First-principles data

Pd₂RhY₄ (space group R3̄m) by DFT-r2SCAN → mean atoms-in-molecules (AIM) basin volume for Y 17.3 Å^3, mean atoms-in-molecules (AIM) basin volume for Rh 27.2 Å^3, mean atoms-in-molecules (AIM) basin volume for Pd 34.4 Å^3
KPdS₂O₈ (space group C2/m) by r2SCAN shifted to the HSE06 gap → calculated optical absorption onset relative to Eg 0.52 eV, photon energy at which the direct absorption coefficient reaches 10 μm⁻¹ 2.83 eV, α at 589 nm (direct transitions only) 0.00 per μm, photovoltaic efficiency limit of a 0.5 μm film from direct optical transitions 8.1 %